{"compound": "wurtzite GaN", "space_group": "P63mc", "system": "As on N's site next to a vacancy of N, in its lowest form at each charge", "method": "DD-r2SCAN", "remark": "not checked against measurements", "P_min (q = 0), lowest principal value of the elastic dipole tensor Pij (P > 0 for expansion) [eV]": 13.3, "P2 (q = 0), elastic dipole tensor eigenvalue with P1 ≤ P2 ≤ P3 (positive for expansion) [eV]": 15.1, "maximum eigenvalue of the elastic dipole tensor Pij for q = 0 (positive = expansive) [eV]": 27.9}
{"compound": "cubic diamond (carbon)", "system": "substitutional nitrogen paired with substitutional nitrogen, energetically preferred configuration in each charge state", "method": "HSE06", "P_min (q = 0), lowest principal value of the elastic dipole tensor Pij (P > 0 for expansion) [eV]": -8.3, "P2 (q = 0), elastic dipole tensor eigenvalue with P1 ≤ P2 ≤ P3 (positive for expansion) [eV]": -8.3, "maximum eigenvalue of the elastic dipole tensor Pij for q = 0 (positive = expansive) [eV]": 28.3}
{"compound": "beta-Ga2O3", "space_group": "C2/m", "system": "Li on Ga's site next to interstitial Li, in its lowest form at each charge", "method": "HSE06", "remark": "not checked against measurements", "lowest diagonal component of the elastic dipole tensor in its principal axes, for charge state -1 and a Fermi level at the valence band edge (positive if it swells the crystal) [eV]": 2.3, "middle principal elastic dipole moment at charge -1, Fermi level at VBM (sign convention: positive expands the crystal) [eV]": 6.4, "largest elastic dipole eigenvalue at charge -1, Fermi energy at the valence-band maximum (positive if the lattice expands) [eV]": 12.4}
{"compound": "4H-carborundum", "system": "oxygen atom occupying a carbon lattice site paired with an oxygen atom occupying a carbon lattice site, energetically preferred configuration in each charge state", "method": "r2SCAN", "remark": "not checked against measurements", "lowest diagonal component of the elastic dipole tensor in its principal axes, for charge state +2 and a Fermi level at the valence band edge (positive if it swells the crystal) [eV]": -14.6, "middle principal elastic dipole moment at charge +2, Fermi level at VBM (sign convention: positive expands the crystal) [eV]": -4.7, "largest elastic dipole eigenvalue at charge +2, Fermi energy at the valence-band maximum (positive if the lattice expands) [eV]": 25.8}
{"compound": "HfO2", "space_group": "Pca21", "system": "In on Hf's site, in its lowest form at each charge", "method": "DD-r2SCAN", "remark": "not checked against measurements", "lowest diagonal component of the elastic dipole tensor in its principal axes, for charge state -1 and a Fermi level at the valence band edge (positive if it swells the crystal) [eV]": 2.9, "middle principal elastic dipole moment at charge -1, Fermi level at VBM (sign convention: positive expands the crystal) [eV]": 6.3, "largest elastic dipole eigenvalue at charge -1, Fermi energy at the valence-band maximum (positive if the lattice expands) [eV]": 6.6}
{"compound": "c-elemental silicon", "system": "substitutional oxygen, energetically preferred configuration in each charge state", "method": "DD-r2SCAN", "P_min (q = 0), lowest principal value of the elastic dipole tensor Pij (P > 0 for expansion) [eV]": -15.1, "P2 (q = 0), elastic dipole tensor eigenvalue with P1 ≤ P2 ≤ P3 (positive for expansion) [eV]": -14.9, "maximum eigenvalue of the elastic dipole tensor Pij for q = 0 (positive = expansive) [eV]": 3.7}
{"compound": "alpha-quartz silicon(IV) oxide", "system": "boron atom occupying a silicon lattice site paired with the hydrogen interstitial, energetically preferred configuration in each charge state", "method": "HSE06", "remark": "the supercell may bias an open shell's anisotropy; not checked against measurements", "lowest diagonal component of the elastic dipole tensor in its principal axes, for charge state +1 and a Fermi level at the valence band edge (positive if it swells the crystal) [eV]": -5.1, "middle principal elastic dipole moment at charge +1, Fermi level at VBM (sign convention: positive expands the crystal) [eV]": -2.3, "largest elastic dipole eigenvalue at charge +1, Fermi energy at the valence-band maximum (positive if the lattice expands) [eV]": -1.6}
{"compound": "wurtzite aluminium nitride", "system": "magnesium atom occupying an aluminum lattice site paired with an oxygen atom occupying a nitrogen lattice site, energetically preferred configuration in each charge state", "method": "HSE06", "remark": "not checked against measurements", "P_min (q = 0), lowest principal value of the elastic dipole tensor Pij (P > 0 for expansion) [eV]": 2.7, "P2 (q = 0), elastic dipole tensor eigenvalue with P1 ≤ P2 ≤ P3 (positive for expansion) [eV]": 4.5, "maximum eigenvalue of the elastic dipole tensor Pij for q = 0 (positive = expansive) [eV]": 5.3}
{"compound": "α-Al2O3", "space_group": "R-3c", "system": "C on Al's site next to interstitial O, in its lowest form at each charge", "method": "r2SCAN", "remark": "not checked against measurements", "lowest diagonal component of the elastic dipole tensor in its principal axes, for charge state +1 and a Fermi level at the valence band edge (positive if it swells the crystal) [eV]": 11.2, "middle principal elastic dipole moment at charge +1, Fermi level at VBM (sign convention: positive expands the crystal) [eV]": 15.6, "largest elastic dipole eigenvalue at charge +1, Fermi energy at the valence-band maximum (positive if the lattice expands) [eV]": 18.5}
{"compound": "indium gallium zinc oxide (InGaZnO4)", "space_group": "P2/m", "system": "mercury atom occupying a gallium lattice site, ordered cation arrangement, most stable geometry at each charge q", "method": "DD-r2SCAN", "remark": "not checked against measurements", "lowest diagonal component of the elastic dipole tensor in its principal axes, for charge state -1 and a Fermi level at the valence band edge (positive if it swells the crystal) [eV]": 12.0, "middle principal elastic dipole moment at charge -1, Fermi level at VBM (sign convention: positive expands the crystal) [eV]": 15.0, "largest elastic dipole eigenvalue at charge -1, Fermi energy at the valence-band maximum (positive if the lattice expands) [eV]": 18.3}
{"compound": "hcp elemental ruthenium", "space_group": "P63/mmc", "system": "aluminum-vacancy complex, ground-state configuration along the migration path", "method": "PBEsol", "remark": "a rival form or path lies close; this method missed its lab check", "lowest principal elastic dipole moment (positive sign: defect expands the lattice) [eV]": -8.3, "median of the three elastic dipole tensor eigenvalues (positive when the crystal tends to expand) [eV]": -8.1, "largest eigenvalue of the defect force-dipole tensor (positive when the defect expands the lattice) [eV]": -4.0}
{"compound": "boron nitride (BN)", "space_group": "F-43m", "system": "native nitrogen interstitial, energetically preferred configuration in each charge state", "method": "HSE06", "remark": "not checked against measurements", "lowest diagonal component of the elastic dipole tensor in its principal axes, for charge state +1 and a Fermi level at the valence band edge (positive if it swells the crystal) [eV]": 18.4, "middle principal elastic dipole moment at charge +1, Fermi level at VBM (sign convention: positive expands the crystal) [eV]": 18.4, "largest elastic dipole eigenvalue at charge +1, Fermi energy at the valence-band maximum (positive if the lattice expands) [eV]": 41.2}
{"compound": "bixbyite diindium trioxide", "system": "nitrogen atom occupying an oxygen lattice site, energetically preferred configuration in each charge state", "method": "r2SCAN", "remark": "the supercell may bias an open shell's anisotropy; not checked against measurements", "lowest diagonal component of the elastic dipole tensor in its principal axes, for charge state +2 and a Fermi level at the valence band edge (positive if it swells the crystal) [eV]": 2.8, "middle principal elastic dipole moment at charge +2, Fermi level at VBM (sign convention: positive expands the crystal) [eV]": 8.6, "largest elastic dipole eigenvalue at charge +2, Fermi energy at the valence-band maximum (positive if the lattice expands) [eV]": 10.6}
{"compound": "diamond-cubic Ge", "space_group": "Fd-3m", "system": "O on Ge's site, in its lowest form at each charge", "method": "HSE06", "lowest diagonal component of the elastic dipole tensor in its principal axes, for charge state -1 and a Fermi level at the valence band edge (positive if it swells the crystal) [eV]": -12.9, "middle principal elastic dipole moment at charge -1, Fermi level at VBM (sign convention: positive expands the crystal) [eV]": -5.3, "largest elastic dipole eigenvalue at charge -1, Fermi energy at the valence-band maximum (positive if the lattice expands) [eV]": 3.0}
{"compound": "zinc-blende SiGe", "space_group": "F-43m", "system": "missing silicon atom paired with the hydrogen interstitial, chemically ordered alloy, most stable configuration at every charge state", "method": "r2SCAN", "remark": "not checked against measurements", "lowest diagonal component of the elastic dipole tensor in its principal axes, for charge state +1 and a Fermi level at the valence band edge (positive if it swells the crystal) [eV]": -5.9, "middle principal elastic dipole moment at charge +1, Fermi level at VBM (sign convention: positive expands the crystal) [eV]": -5.9, "largest elastic dipole eigenvalue at charge +1, Fermi energy at the valence-band maximum (positive if the lattice expands) [eV]": 7.6}
{"compound": "bromellite (beryllium monoxide)", "system": "missing oxygen atom, energetically preferred configuration in each charge state", "method": "DD-r2SCAN", "remark": "not checked against measurements", "lowest diagonal component of the elastic dipole tensor in its principal axes, for charge state +2 and a Fermi level at the valence band edge (positive if it swells the crystal) [eV]": 5.1, "middle principal elastic dipole moment at charge +2, Fermi level at VBM (sign convention: positive expands the crystal) [eV]": 5.1, "largest elastic dipole eigenvalue at charge +2, Fermi energy at the valence-band maximum (positive if the lattice expands) [eV]": 14.0}
{"compound": "rutile GeO2", "space_group": "P42/mnm", "system": "F on O's site next to N on O's site, in its lowest form at each charge", "method": "HSE06", "remark": "the supercell may bias an open shell's anisotropy; not checked against measurements", "lowest diagonal component of the elastic dipole tensor in its principal axes, for charge state +1 and a Fermi level at the valence band edge (positive if it swells the crystal) [eV]": -1.5, "middle principal elastic dipole moment at charge +1, Fermi level at VBM (sign convention: positive expands the crystal) [eV]": 7.8, "largest elastic dipole eigenvalue at charge +1, Fermi energy at the valence-band maximum (positive if the lattice expands) [eV]": 12.5}
{"compound": "hafnium zirconate (HfZrO4)", "space_group": "Pc", "system": "fluorine atom occupying an oxygen lattice site paired with a nitrogen atom occupying an oxygen lattice site, chemically ordered alloy, most stable configuration at every charge state", "method": "DD-r2SCAN", "remark": "not checked against measurements", "lowest diagonal component of the elastic dipole tensor in its principal axes, for charge state +2 and a Fermi level at the valence band edge (positive if it swells the crystal) [eV]": 4.2, "middle principal elastic dipole moment at charge +2, Fermi level at VBM (sign convention: positive expands the crystal) [eV]": 7.9, "largest elastic dipole eigenvalue at charge +2, Fermi energy at the valence-band maximum (positive if the lattice expands) [eV]": 11.2}